Relaxed structures from a DFT study of these cases:
- an O vacancy with 2 N in place of 2 O beside it near the interface of amorphous La2O3 on amorphous SiO2
- an O vacancy near the interface of amorphous La2O3 on amorphous SiO2

They can include metastable forms and reference structures, such as a clean host or a free molecule. Learned potentials proposed many of the starting structures, and made any amorphous part.

A periodic cell (La36N2O121Si35, charge -1, net moment 1 μB), relaxed in r2SCAN:
194
Lattice="11 0 0 0 11 0 0 0 26.0342" pbc="T T T"
Si 1.386 3.908 0.036
La 4.939 10.432 0.125
O 5.743 8.075 0.279
O 1.01 8.217 0.347
La 1.364 0.883 0.449
O 7.434 10.826 0.609
O 10.001 0.436 0.794
La 8.764 3.006 0.778
O 2.753 3.352 0.791
O 0.151 3.31 0.894
La 10.361 6.451 0.888
O 3.044 10.49 1.117
La 2.86 7.022 1.386
O 6.103 3.267 1.493
O 8.829 4.976 2.175
O 9.537 8.281 2.519
La 7.28 8.989 2.516
O 5.395 10.555 2.465
O 0.966 6.111 2.552
La 6.473 5.357 2.695
O 8.62 2.041 2.832
O 1.312 0.941 2.871
O 4.117 5.699 2.905
La 10.102 0.035 3.27
La 2.679 3.79 3.318
La 6.359 1.582 3.387
O 2.829 8.314 3.368
La 3.107 10.65 3.522
O 6.407 7.488 4.038
O 4.029 2.128 4.058
La 0.203 7.558 4.181
La 9.576 3.873 4.287
O 6.917 4.078 4.422
O 7.967 10.242 4.401
O 0.438 9.831 4.839
O 0.963 3.628 4.867
La 4.042 7.132 4.947
O 10.125 1.583 5.002
O 3.544 4.899 5.531
O 10.044 5.838 5.563
O 6.456 1.555 5.701
La 1.216 1.477 5.911
O 1.825 7.321 5.989
La 5.326 3.531 6.126
La 7.386 8.569 6.123
O 2.929 10.749 6.234
La 8.509 0.973 6.461
La 1.445 5.11 6.731
O 5.236 8.265 6.888
La 1.235 9.296 7.095
O 8.981 3.162 7.377
O 10.676 0.216 7.723
La 8.871 5.699 7.717
O 9.017 8.075 7.72
O 7.262 10.343 7.66
O 1.54 2.834 7.759
O 6.443 4.927 7.786
La 4.807 10.558 7.84
O 4.997 2.055 8.238
O 10.996 5.354 8.556
O 2.832 9.014 8.659
O 2.929 5.439 8.865
La 7.102 3.01 8.983
La 4.526 7.125 9.099
La 10.588 2.841 9.214
La 9.256 9.931 9.222
La 3.223 3.045 9.403
O 8.736 4.625 9.931
O 8.773 1.394 9.968
O 5.059 9.469 10.011
La 1.117 6.057 10.463
O 0.076 8.844 10.493
O 2.506 1.145 10.656
O 1.178 3.72 10.708
La 2.482 9.774 10.846
O 6.005 6.711 11.068
O 6.699 3.271 11.201
O 3.1 7.306 11.193
O 8.319 9.87 11.415
O 4.06 3.706 11.724
La 6.249 8.892 11.825
La 7.923 5.33 11.922
La 8.195 1.269 12.205
Si 5.52 3.243 12.342
La 2.022 2.454 12.557
O 10.671 6.33 12.596
La 10.127 8.818 12.673
O 10.94 1.479 12.842
N 5.638 1.689 12.914
La 4.16 6.06 12.853
O 1.371 9.557 13.008
O 8.783 3.436 13.19
O 5.929 4.548 13.248
O 1.852 4.986 13.296
O 8.109 7.551 13.329
Si 4.847 0.381 13.553
Si 0.5 5.683 13.841
N 3.212 0.413 13.878
O 9.35 10.814 13.924
O 5.637 7.668 13.985
Si 10.533 0.845 14.289
Si 2.038 10.29 14.297
Si 7.12 7.628 14.621
Si 9.374 3.544 14.68
O 10.546 4.686 14.724
O 5.931 10.827 14.672
O 0.925 6.935 14.873
O 0.799 0.114 15.036
O 9.99 2.121 15.186
O 2.558 9.016 15.238
O 3.461 6.413 15.424
O 7.471 8.938 15.539
O 8.144 3.911 15.703
O 7.434 6.415 15.65
Si 2.206 7.509 15.675
Si 6.702 10.286 15.958
O 5.529 4.749 16.217
Si 7.154 5.01 16.351
O 7.758 0.358 16.588
Si 4.149 5.476 16.612
O 3.013 4.39 17.017
O 5.577 9.987 17.087
O 2.048 7.521 17.297
O 0.949 2.859 17.73
Si 8.261 1.063 17.941
O 4.402 6.492 17.852
O 9.866 1.293 18.017
O 7.511 5.048 17.953
O 7.511 2.474 18.217
Si 2.353 3.503 18.192
Si 3.233 7.484 18.409
O 3.421 2.343 18.551
Si 5.189 9.796 18.622
Si 10.708 2.491 18.709
O 3.843 8.927 18.729
Si 8.079 3.847 18.874
O 9.704 3.76 18.883
O 7.894 0.163 19.215
O 4.874 0.235 19.308
O 6.429 9.043 19.388
O 1.95 4.388 19.503
Si 3.783 1.326 19.756
O 2.66 6.882 19.77
Si 7.628 9.875 20.101
O 2.444 0.565 20.249
O 0.291 2.091 20.177
O 9.049 9.127 20.335
O 7.583 3.998 20.409
Si 2.483 5.492 20.552
O 4.4 2.238 20.951
Si 1.097 0.987 21.057
O 3.904 4.908 21.069
O 0.1 10.731 21.159
O 0.337 8.137 21.257
Si 10.29 9.361 21.374
O 6.999 10.371 21.503
Si 4.396 3.583 21.843
O 1.508 5.871 21.802
Si 7.441 3.78 21.997
O 2.895 8.038 22.235
Si 1.368 7.432 22.292
O 5.869 3.859 22.414
O 1.607 1.558 22.486
O 7.98 2.314 22.475
O 8.171 4.962 22.804
O 9.617 9.425 22.829
Si 6.336 10.139 22.924
O 4.793 9.67 22.973
O 3.45 3.373 23.14
Si 3.917 8.373 23.427
O 6.334 0.56 23.71
Si 2.439 2.205 23.73
O 7.192 9.044 23.749
O 4.955 7.206 23.818
O 0.878 7.747 23.795
Si 7.567 1.638 23.905
O 9 7.122 23.973
Si 8.771 8.702 23.97
Si 8.344 5.657 24.258
O 8.804 0.803 24.551
O 3.372 1.348 24.731
O 1.346 2.989 24.656
O 0.988 10.342 24.728
O 3.1 8.717 24.801
O 7.064 2.747 24.926
O 6.907 5.941 24.993
Si 1.389 8.838 24.955
O 9.274 4.899 25.285
Si 5.563 6.819 25.3
O 9.184 9.277 25.421
La 4.889 3.475 25.664
O 1.405 5.482 25.883
Si 8.857 10.82 25.893
O 4.58 5.757 26.005

A periodic cell (La36N2O121Si35, charge -1, net moment 1 μB), relaxed in r2SCAN:
194
Lattice="11 0 0 0 11 0 0 0 26.0342" pbc="T T T"
O 4.563 5.761 0.02
Si 1.354 3.884 0.067
La 4.869 10.444 0.118
O 5.704 8.095 0.284
O 0.946 8.191 0.354
La 1.304 0.861 0.5
O 7.38 10.817 0.585
O 9.948 0.413 0.835
La 8.699 2.99 0.777
O 2.712 3.333 0.84
O 0.102 3.278 0.896
La 10.31 6.441 0.906
O 2.982 10.46 1.144
La 2.804 7.013 1.427
O 6.091 3.264 1.526
O 8.769 4.971 2.178
O 9.471 8.26 2.541
La 7.208 8.968 2.498
O 5.349 10.548 2.458
O 0.893 6.106 2.585
O 8.587 2.041 2.834
La 6.435 5.334 2.765
O 1.247 0.911 2.932
O 4.072 5.684 2.946
La 10.014 0.033 3.322
La 6.33 1.535 3.428
La 2.667 3.763 3.365
O 2.775 8.296 3.41
La 3.086 10.643 3.542
O 4 2.079 4.023
O 6.353 7.473 4.053
La 9.563 3.878 4.247
La 0.127 7.55 4.22
O 7.871 10.255 4.361
O 6.933 4.071 4.512
O 0.919 3.604 4.882
O 0.305 9.805 4.912
La 3.982 7.103 4.992
O 10.015 1.609 5.071
O 3.509 4.852 5.589
O 9.978 5.788 5.622
O 6.345 1.489 5.727
La 1.131 1.451 5.919
O 1.753 7.307 6.017
La 7.353 8.572 6.114
La 5.34 3.522 6.218
O 2.867 10.748 6.217
La 8.411 1.02 6.564
La 1.348 5.099 6.749
O 5.217 8.236 6.894
La 1.205 9.293 7.137
O 8.765 3.114 7.598
O 7.234 10.316 7.689
O 10.599 0.176 7.774
O 1.444 2.814 7.765
La 8.743 5.628 7.796
O 8.89 7.99 7.767
La 4.772 10.559 7.838
O 6.29 4.898 7.973
O 4.998 2.032 8.277
O 10.867 5.249 8.61
O 2.863 9.089 8.638
O 2.833 5.502 8.814
La 4.554 7.097 9.12
La 9.203 9.854 9.244
La 10.555 2.813 9.286
La 6.98 2.998 9.291
La 3.184 3.097 9.346
O 5.046 9.493 10.05
O 8.772 1.371 10.072
O 8.549 4.613 10.102
La 1.102 6.079 10.443
O 0.039 8.729 10.432
O 2.582 1.194 10.652
O 1.204 3.731 10.703
La 2.543 9.794 10.848
O 6.015 6.794 11.127
O 3.093 7.326 11.117
O 4.181 3.934 11.492
O 8.339 9.852 11.492
O 6.628 2.769 11.623
La 6.191 8.986 11.896
La 7.929 5.352 12.115
La 8.417 1.181 12.293
La 2.154 2.51 12.527
Si 5.354 3.314 12.498
O 10.655 6.255 12.641
O 10.986 1.484 12.709
La 10.154 8.721 12.664
La 4.165 6.17 12.814
O 1.384 9.356 12.98
O 5.93 4.653 13.25
O 1.927 5.02 13.219
O 8.863 3.417 13.264
O 8.108 7.568 13.371
N 3.739 10.49 13.351
Si 4.982 0.595 13.486
N 4.562 2.196 13.456
Si 0.574 5.642 13.838
O 5.639 7.7 14.038
O 9.75 10.668 14.035
Si 2.304 10.062 14.103
Si 10.844 0.829 14.198
O 6.255 0.243 14.554
O 1.363 0.345 14.683
Si 9.528 3.49 14.719
Si 7.122 7.679 14.658
O 10.722 4.597 14.754
O 0.985 6.867 14.892
O 10.203 2.052 15.138
O 2.557 8.942 15.294
O 3.536 6.358 15.424
O 7.421 9.056 15.495
O 7.5 6.475 15.687
Si 2.261 7.42 15.708
O 8.323 3.949 15.756
Si 6.76 10.469 15.887
O 5.669 4.725 16.219
Si 7.284 5.04 16.37
Si 4.263 5.419 16.588
O 7.851 0.36 16.706
O 5.482 10.246 16.87
O 3.132 4.322 16.976
O 2.118 7.404 17.331
O 0.99 2.898 17.735
O 4.502 6.427 17.841
Si 8.323 1.123 18.036
O 7.628 5.118 17.972
O 9.931 1.331 18.088
O 7.585 2.553 18.213
Si 2.402 3.539 18.18
Si 3.355 7.448 18.388
Si 5.223 9.891 18.417
O 3.952 8.923 18.546
O 3.419 2.368 18.628
Si 10.783 2.537 18.756
Si 8.157 3.908 18.903
O 9.779 3.801 18.954
O 6.563 9.173 19.032
O 4.881 0.245 19.245
O 7.938 0.336 19.387
O 1.987 4.523 19.411
Si 3.797 1.304 19.779
O 2.869 6.941 19.823
Si 7.628 9.903 20.017
O 0.407 2.141 20.209
O 2.474 0.513 20.275
O 9.057 9.168 20.268
O 7.618 4.046 20.422
Si 2.54 5.537 20.538
O 4.425 2.172 21
Si 1.137 0.979 21.081
O 3.886 4.836 21.094
O 0.334 8.178 21.235
O 0.078 10.771 21.159
Si 10.273 9.39 21.342
O 6.829 10.115 21.399
O 1.524 5.923 21.752
Si 4.408 3.531 21.874
Si 7.46 3.809 22.004
Si 1.354 7.468 22.279
O 2.872 8.091 22.261
O 5.886 3.846 22.404
O 1.649 1.513 22.523
O 8.037 2.362 22.49
O 8.15 5.011 22.813
O 9.568 9.423 22.785
Si 6.309 10.085 22.897
O 4.757 9.685 23.098
O 3.489 3.32 23.191
Si 3.877 8.371 23.479
O 6.386 0.552 23.568
O 7.177 9.022 23.748
Si 2.457 2.167 23.778
O 4.904 7.186 23.843
O 0.842 7.754 23.782
Si 7.566 1.645 23.883
O 9.008 7.129 24.013
Si 8.759 8.704 23.961
Si 8.321 5.674 24.278
O 8.797 0.835 24.578
O 1.356 2.963 24.683
O 3.375 1.311 24.795
O 0.956 10.334 24.754
O 6.99 2.708 24.916
O 3.049 8.684 24.851
O 6.885 5.966 25.01
Si 1.34 8.823 24.973
O 9.231 4.883 25.297
Si 5.531 6.823 25.326
O 9.173 9.298 25.401
La 4.854 3.476 25.721
O 1.37 5.458 25.917
Si 8.819 10.823 25.9

A periodic cell (La36N2O121Si35), relaxed in r2SCAN:
194
Lattice="11 0 0 0 11 0 0 0 26.0342" pbc="T T T"
O 4.551 5.782 0
Si 1.349 3.884 0.053
La 4.876 10.457 0.066
O 5.706 8.11 0.259
O 0.94 8.194 0.313
La 1.303 0.856 0.476
O 7.381 10.822 0.555
La 8.697 2.989 0.749
O 9.946 0.417 0.818
O 2.715 3.344 0.823
O 0.102 3.273 0.887
La 10.306 6.453 0.868
O 2.993 10.453 1.115
La 2.794 7.032 1.394
O 6.076 3.286 1.517
O 8.769 4.983 2.154
O 5.359 10.566 2.434
O 9.477 8.303 2.543
La 7.206 8.991 2.478
O 0.882 6.123 2.56
La 6.444 5.35 2.749
O 8.579 2.043 2.821
O 1.243 0.885 2.927
O 4.079 5.716 2.931
La 10.008 0.029 3.295
La 2.699 3.791 3.325
La 6.314 1.564 3.4
O 2.748 8.3 3.397
La 3.116 10.636 3.49
O 3.97 2.073 4.012
O 6.358 7.492 4.042
La 9.591 3.892 4.193
La 0.137 7.562 4.198
O 7.878 10.259 4.375
O 6.932 4.086 4.51
O 0.946 3.629 4.833
O 0.289 9.817 4.932
La 3.986 7.116 4.968
O 10.04 1.633 5.055
O 3.536 4.875 5.589
O 9.977 5.767 5.627
O 6.321 1.49 5.706
La 1.186 1.451 5.798
O 1.752 7.31 6.015
La 7.386 8.539 6.092
La 5.366 3.537 6.226
O 2.901 10.723 6.217
La 8.392 1.005 6.494
La 1.359 5.093 6.714
O 5.256 8.203 6.909
La 1.228 9.313 7.112
O 8.701 3.069 7.636
O 1.505 2.778 7.686
O 7.265 10.301 7.67
O 10.601 0.216 7.809
La 8.743 5.59 7.8
O 8.891 7.953 7.79
La 4.806 10.538 7.815
O 6.257 4.883 8.03
O 5.043 1.992 8.287
O 10.868 5.177 8.596
O 2.897 9.015 8.623
O 2.858 5.453 8.827
La 4.58 7.052 9.074
La 10.591 2.695 9.153
La 9.215 9.85 9.214
La 3.206 3.029 9.3
La 6.978 2.961 9.356
O 8.834 1.356 10.082
O 8.49 4.603 10.141
O 5.035 9.558 10.099
La 1.139 5.993 10.417
O 0.097 8.767 10.442
O 2.598 1.142 10.661
O 1.208 3.654 10.655
La 2.535 9.739 10.796
O 6.066 6.841 11.123
O 3.141 7.279 11.125
O 4.234 3.798 11.474
O 8.362 9.842 11.486
O 6.498 2.318 11.708
La 6.216 8.975 11.874
La 8.053 5.426 12.132
La 8.547 1.162 12.288
La 2.119 2.504 12.478
Si 5.386 3.203 12.51
O 10.64 6.238 12.616
La 10.205 8.725 12.646
O 0.032 1.438 12.784
La 4.234 6.101 12.767
O 1.44 9.382 12.985
O 6.066 4.565 13.095
O 1.938 5.031 13.111
O 8.888 3.407 13.236
O 8.143 7.619 13.372
N 3.753 10.573 13.56
N 4.51 2.318 13.658
Si 0.594 5.621 13.786
Si 4.778 0.758 13.97
O 5.659 7.679 14.004
O 9.757 10.633 14.067
Si 2.279 10.05 14.182
Si 10.844 0.795 14.276
O 6.281 0.293 14.485
Si 7.136 7.7 14.642
Si 9.546 3.48 14.698
O 10.788 4.536 14.694
O 1.331 0.288 14.806
O 0.997 6.833 14.848
O 10.168 2.032 15.161
O 2.553 8.893 15.317
O 3.549 6.316 15.366
O 7.402 9.097 15.458
O 8.361 3.994 15.721
O 7.522 6.511 15.678
Si 2.27 7.359 15.688
Si 6.799 10.518 15.864
O 5.706 4.726 16.137
Si 7.309 5.066 16.346
Si 4.291 5.391 16.538
O 7.889 0.412 16.653
O 5.489 10.367 16.812
O 3.175 4.283 16.927
O 2.135 7.312 17.308
O 0.996 2.922 17.711
O 4.543 6.404 17.781
O 7.631 5.139 17.948
Si 8.341 1.154 18.016
O 9.946 1.35 18.091
Si 2.417 3.55 18.15
O 7.598 2.581 18.176
Si 3.398 7.425 18.334
Si 5.22 9.919 18.349
O 3.97 8.918 18.395
O 3.413 2.37 18.619
Si 10.797 2.568 18.745
O 9.787 3.828 18.93
Si 8.165 3.932 18.884
O 6.567 9.198 18.939
O 4.852 0.234 19.218
O 7.913 0.351 19.342
O 2.016 4.576 19.347
Si 3.78 1.3 19.768
O 2.965 6.961 19.799
Si 7.618 9.908 19.963
O 0.427 2.182 20.196
O 9.053 9.19 20.216
O 2.455 0.511 20.258
O 7.619 4.061 20.398
Si 2.572 5.562 20.499
O 4.419 2.156 20.99
Si 1.126 0.997 21.067
O 3.887 4.821 21.071
O 0.042 10.811 21.131
O 0.349 8.218 21.182
Si 10.265 9.411 21.298
O 6.801 10.082 21.34
O 1.536 5.96 21.69
Si 4.408 3.521 21.857
Si 7.462 3.824 21.982
Si 1.361 7.5 22.229
O 2.881 8.12 22.226
O 5.888 3.837 22.381
O 1.648 1.517 22.509
O 8.058 2.386 22.473
O 9.562 9.412 22.742
O 8.138 5.034 22.79
Si 6.315 10.084 22.853
O 4.763 9.701 23.088
O 3.492 3.32 23.179
O 6.412 0.556 23.506
Si 3.879 8.384 23.451
O 0.841 7.773 23.732
O 7.181 9.023 23.708
Si 2.457 2.168 23.763
O 4.903 7.196 23.818
Si 7.576 1.654 23.853
Si 8.762 8.707 23.931
O 9.01 7.132 24.017
Si 8.313 5.679 24.262
O 8.807 0.854 24.559
O 1.356 2.962 24.672
O 0.955 10.346 24.729
O 3.376 1.312 24.782
O 3.045 8.692 24.821
O 6.98 2.699 24.898
Si 1.337 8.832 24.933
O 6.875 5.967 24.996
O 9.219 4.878 25.278
Si 5.526 6.837 25.304
O 9.178 9.312 25.366
La 4.855 3.499 25.689
O 1.357 5.46 25.903
Si 8.822 10.831 25.872

A periodic cell (La36N2O121Si35, charge +1, net moment 1 μB), relaxed in r2SCAN:
194
Lattice="11 0 0 0 11 0 0 0 26.0342" pbc="T T T"
O 4.553 5.779 0.043
La 4.884 10.461 0.046
Si 1.352 3.871 0.084
O 5.71 8.109 0.282
O 0.929 8.18 0.332
La 1.306 0.838 0.488
O 7.383 10.822 0.563
O 9.942 0.422 0.837
La 8.692 2.968 0.762
O 2.721 3.332 0.848
O 0.101 3.287 0.935
La 10.329 6.416 0.864
O 3.009 10.441 1.123
La 2.799 7.054 1.401
O 6.071 3.271 1.548
O 8.764 4.997 2.172
O 5.378 10.574 2.448
La 7.216 8.996 2.463
O 0.887 6.118 2.582
O 9.513 8.4 2.643
O 8.577 2.033 2.849
La 6.448 5.317 2.776
O 1.241 0.846 2.97
O 4.093 5.744 2.953
La 10.003 0.019 3.308
La 2.725 3.825 3.321
La 6.321 1.551 3.444
O 2.717 8.31 3.43
La 3.153 10.638 3.48
O 6.396 7.482 4.034
O 3.971 2.105 4.05
La 9.634 3.913 4.179
La 0.172 7.575 4.219
O 7.864 10.308 4.386
O 6.931 4.003 4.548
O 0.974 3.661 4.837
La 4.022 7.142 4.973
O 10.065 1.666 5.065
O 0.265 9.822 5.072
O 3.568 4.912 5.622
O 9.993 5.783 5.638
O 6.196 1.362 5.82
La 1.213 1.492 5.758
O 1.787 7.365 6.098
La 7.456 8.527 6.06
La 5.351 3.531 6.249
O 2.95 10.727 6.168
La 8.391 1.039 6.47
La 1.385 5.113 6.738
O 5.324 8.202 6.86
La 1.302 9.381 7.112
La 4.923 10.666 7.614
O 1.531 2.785 7.678
O 8.659 3.084 7.654
O 7.339 10.317 7.661
O 10.616 0.265 7.839
La 8.77 5.609 7.82
O 8.91 7.955 7.82
O 6.185 4.952 8.078
O 5.046 2.014 8.329
O 10.882 5.172 8.609
O 3.098 9.144 8.664
O 2.865 5.442 8.847
La 4.665 6.952 9.014
La 10.595 2.67 9.137
La 9.236 9.877 9.201
La 3.191 3.002 9.341
La 6.977 3.007 9.389
O 4.913 9.492 9.945
O 8.83 1.381 10.105
O 8.477 4.649 10.155
La 1.159 5.961 10.451
O 0.162 8.864 10.454
O 2.553 1.136 10.718
O 1.187 3.64 10.67
La 2.449 9.773 10.893
O 6.091 6.861 11.075
O 3.148 7.289 11.14
O 4.202 3.813 11.49
O 8.297 9.831 11.456
O 6.472 2.332 11.717
La 6.191 8.929 11.831
La 8.056 5.428 12.165
La 8.518 1.169 12.303
La 2.083 2.514 12.527
Si 5.36 3.218 12.521
O 10.604 6.267 12.645
La 10.16 8.742 12.657
O 0.017 1.411 12.817
La 4.186 6.104 12.79
O 1.387 9.357 13.049
O 6.042 4.588 13.09
O 1.901 5.06 13.096
O 8.873 3.401 13.239
O 8.085 7.66 13.353
N 3.666 10.616 13.568
N 4.484 2.332 13.666
Si 0.566 5.636 13.806
Si 4.729 0.769 13.991
O 5.62 7.736 13.954
O 9.7 10.626 14.073
Si 2.23 10.043 14.239
Si 10.798 0.778 14.311
O 6.22 0.29 14.509
Si 7.085 7.726 14.635
Si 9.522 3.477 14.708
O 10.778 4.519 14.687
O 1.263 0.254 14.875
O 0.98 6.826 14.88
O 10.12 2.023 15.178
O 2.551 8.882 15.35
O 3.536 6.308 15.384
O 7.354 9.103 15.473
O 7.455 6.509 15.641
O 8.337 4.013 15.712
Si 2.256 7.348 15.722
Si 6.753 10.524 15.892
O 5.679 4.71 16.152
Si 7.278 5.072 16.349
Si 4.267 5.376 16.565
O 7.848 0.418 16.672
O 5.447 10.366 16.84
O 3.145 4.273 16.945
O 2.12 7.296 17.337
O 0.973 2.913 17.733
O 4.524 6.389 17.804
O 7.618 5.151 17.945
Si 8.307 1.16 18.038
O 9.913 1.353 18.107
O 7.571 2.593 18.188
Si 2.394 3.538 18.174
Si 3.382 7.412 18.366
O 3.953 8.905 18.425
Si 5.195 9.914 18.382
O 3.396 2.363 18.64
Si 10.768 2.566 18.766
O 9.763 3.832 18.943
Si 8.142 3.944 18.894
O 6.552 9.198 18.956
O 4.828 0.225 19.253
O 7.881 0.358 19.364
O 1.998 4.565 19.372
Si 3.758 1.296 19.796
O 2.948 6.949 19.828
Si 7.603 9.909 19.981
O 0.395 2.181 20.219
O 9.042 9.198 20.233
O 2.429 0.513 20.283
O 7.596 4.074 20.41
Si 2.551 5.55 20.525
O 4.396 2.151 21.02
Si 1.101 1.001 21.09
O 3.866 4.815 21.102
O 0.345 8.222 21.198
O 0.021 10.814 21.169
Si 10.253 9.408 21.317
O 6.786 10.066 21.363
O 1.515 5.953 21.714
Si 4.392 3.516 21.884
Si 7.446 3.825 21.994
Si 1.351 7.496 22.244
O 2.875 8.107 22.253
O 5.874 3.832 22.407
O 1.629 1.524 22.533
O 8.042 2.386 22.484
O 8.125 5.03 22.813
O 9.551 9.388 22.763
Si 6.312 10.067 22.877
O 4.76 9.688 23.136
O 3.484 3.317 23.216
O 6.415 0.539 23.535
Si 3.873 8.365 23.478
O 7.176 9.006 23.737
Si 2.445 2.162 23.785
O 4.899 7.178 23.849
O 0.829 7.766 23.751
Si 7.573 1.649 23.864
Si 8.757 8.691 23.957
O 9.006 7.117 24.072
Si 8.305 5.661 24.288
O 8.812 0.859 24.573
O 1.345 2.943 24.712
O 3.366 1.299 24.802
O 3.036 8.671 24.85
O 0.951 10.336 24.759
O 6.976 2.685 24.921
Si 1.329 8.818 24.949
O 6.869 5.943 25.033
O 9.216 4.852 25.299
Si 5.527 6.828 25.333
O 9.178 9.309 25.389
La 4.86 3.499 25.695
O 1.366 5.449 25.929
Si 8.825 10.832 25.881

A periodic cell (La36N2O121Si35, charge +2), relaxed in r2SCAN:
194
Lattice="11 0 0 0 11 0 0 0 26.0342" pbc="T T T"
La 4.865 10.47 0.029
Si 1.397 3.851 0.077
O 4.626 5.781 0.126
O 0.92 8.136 0.346
O 5.737 8.127 0.295
La 1.316 0.819 0.485
O 7.385 10.858 0.59
La 8.694 2.968 0.722
O 9.947 0.443 0.839
La 10.4 6.288 0.787
O 2.736 3.284 0.864
O 0.101 3.377 0.928
O 2.999 10.419 1.139
La 2.828 7.069 1.407
O 6.079 3.275 1.529
O 8.762 5.023 2.138
La 7.188 9.011 2.446
O 5.366 10.58 2.448
O 0.914 6.079 2.578
La 6.426 5.341 2.725
O 8.601 2.071 2.826
O 9.496 8.543 2.751
O 1.256 0.88 2.992
O 4.07 5.729 2.981
La 9.99 0.024 3.3
La 2.696 3.819 3.332
La 6.337 1.569 3.37
O 2.708 8.305 3.438
La 3.147 10.637 3.503
O 6.36 7.509 4.029
O 3.979 2.09 4.061
La 9.597 3.936 4.163
La 0.182 7.58 4.179
O 7.825 10.387 4.385
O 6.941 4.05 4.51
O 0.951 3.643 4.849
La 4.002 7.142 4.992
O 0.282 9.864 5.037
O 10.003 1.683 5.067
O 3.553 4.884 5.622
O 10 5.791 5.628
O 6.197 1.424 5.733
La 1.161 1.46 5.801
O 1.754 7.346 6.061
La 7.411 8.572 6.054
O 2.893 10.735 6.208
La 5.388 3.59 6.254
La 8.352 1.065 6.48
La 1.359 5.107 6.745
O 5.281 8.248 6.879
La 1.223 9.325 7.144
O 8.614 3.106 7.641
O 1.475 2.784 7.696
O 7.287 10.349 7.655
La 4.821 10.584 7.737
O 10.538 0.297 7.789
La 8.736 5.628 7.821
O 8.886 7.99 7.779
O 6.212 4.985 8.045
O 5.059 2.042 8.288
O 10.857 5.196 8.606
O 2.939 9.14 8.617
O 2.859 5.441 8.83
La 4.631 7.01 9.082
La 10.552 2.721 9.163
La 9.197 9.896 9.222
La 3.178 3.002 9.323
La 6.96 2.984 9.413
O 5.003 9.491 10.022
O 8.798 1.39 10.1
O 8.478 4.64 10.134
O 0.132 8.882 10.415
La 1.161 5.971 10.462
O 2.579 1.139 10.697
O 1.183 3.644 10.659
La 2.484 9.766 10.855
O 6.071 6.849 11.102
O 3.141 7.278 11.118
O 4.205 3.791 11.477
O 8.327 9.846 11.472
O 6.465 2.302 11.728
La 6.2 8.959 11.869
La 8.048 5.437 12.168
La 8.523 1.169 12.327
La 2.081 2.522 12.518
Si 5.356 3.203 12.518
O 10.616 6.267 12.624
La 10.178 8.746 12.658
O 0.018 1.424 12.796
La 4.206 6.107 12.803
O 1.416 9.373 13.014
O 6.042 4.57 13.083
O 1.908 5.062 13.077
O 8.875 3.411 13.23
O 8.107 7.645 13.356
N 3.716 10.595 13.567
N 4.478 2.326 13.675
Si 0.574 5.64 13.793
Si 4.754 0.767 14.006
O 5.638 7.706 13.975
O 9.732 10.628 14.068
Si 2.253 10.044 14.216
Si 10.821 0.789 14.296
O 6.249 0.306 14.518
Si 7.109 7.715 14.644
Si 9.528 3.484 14.702
O 10.784 4.524 14.672
O 1.302 0.279 14.831
O 0.987 6.835 14.859
O 10.134 2.028 15.16
O 2.555 8.884 15.33
O 3.535 6.306 15.379
O 7.376 9.107 15.455
O 8.343 4.008 15.707
O 7.487 6.507 15.652
Si 2.259 7.351 15.715
Si 6.773 10.519 15.9
O 5.686 4.722 16.14
Si 7.287 5.068 16.352
Si 4.27 5.375 16.562
O 7.868 0.402 16.687
O 5.458 10.354 16.83
O 3.153 4.266 16.936
O 2.121 7.304 17.328
O 0.973 2.914 17.731
O 4.52 6.386 17.803
O 7.621 5.137 17.946
Si 8.319 1.147 18.055
O 9.925 1.343 18.119
O 7.578 2.577 18.192
Si 2.398 3.536 18.167
Si 3.381 7.412 18.364
O 3.955 8.904 18.42
Si 5.201 9.908 18.375
O 3.396 2.36 18.639
Si 10.776 2.563 18.772
Si 8.144 3.932 18.895
O 6.558 9.192 18.948
O 9.764 3.823 18.957
O 4.838 0.224 19.241
O 7.893 0.345 19.383
O 2.004 4.568 19.361
Si 3.764 1.289 19.788
O 2.948 6.951 19.829
Si 7.601 9.893 19.988
O 0.413 2.179 20.222
O 2.439 0.5 20.281
O 9.035 9.178 20.259
O 7.58 4.066 20.405
Si 2.551 5.547 20.52
O 4.4 2.142 21.018
Si 1.109 0.987 21.082
O 3.86 4.807 21.109
O 0.352 8.219 21.217
O 0.021 10.807 21.16
Si 10.256 9.403 21.326
O 6.763 10.035 21.362
O 1.516 5.943 21.714
Si 4.391 3.506 21.88
Si 7.436 3.832 21.988
Si 1.355 7.481 22.252
O 2.884 8.086 22.279
O 5.867 3.828 22.418
O 1.634 1.493 22.537
O 8.042 2.4 22.492
O 8.105 5.058 22.788
O 9.571 9.394 22.785
Si 6.317 10.04 22.882
O 3.49 3.292 23.221
O 4.769 9.662 23.186
O 6.431 0.516 23.535
Si 3.877 8.336 23.506
O 7.188 8.976 23.735
Si 2.456 2.128 23.779
O 0.834 7.739 23.766
Si 7.57 1.645 23.857
O 4.895 7.146 23.891
Si 8.771 8.69 23.97
O 9.04 7.116 24.103
Si 8.316 5.664 24.265
O 8.814 0.878 24.588
O 1.361 2.903 24.725
O 3.374 1.266 24.802
O 0.951 10.305 24.791
O 6.957 2.672 24.918
O 3.036 8.643 24.88
O 6.902 5.948 25.05
Si 1.327 8.785 24.965
O 9.234 4.81 25.238
Si 5.563 6.831 25.362
O 9.162 9.321 25.408
La 4.864 3.509 25.664
O 1.468 5.427 25.895
Si 8.822 10.847 25.89
